1. otherwise H-covered Si(001) with a (2×1) reconstruction, reaction Ge2H6(g) → GeH3* + GeH3* (dissociative adsorption; GeH3 goes to the Ge atom and GeH3 to the Si atom) at neighbouring atoms of two dimers in one row (bare Si and bare Ge), lateral cell area of 2.36 nm²: transition-state theory on HSE06-D3(BJ)//r²SCAN+rVV10 (remark: r2SCAN+rVV10 missed its lab check on barriers) log10 of the reaction rate per free site in s⁻¹ from the gas at 1 Torr and 400 °C 1.8, log10 of the reaction rate per free site in s⁻¹ from the gas at 1 Torr and 600 °C 1.8, log10 of the reaction rate per free site in s⁻¹ from the gas at 1 Torr and 800 °C 1.8, log10 of the reaction rate per free site in s⁻¹ from the gas at 1 Torr and 1000 °C 1.9, log10 of the surface reaction rate constant in s⁻¹, starting from the adsorbed state, at 400 °C 7.9, log10 of the surface reaction rate constant in s⁻¹, starting from the adsorbed state, at 600 °C 8.9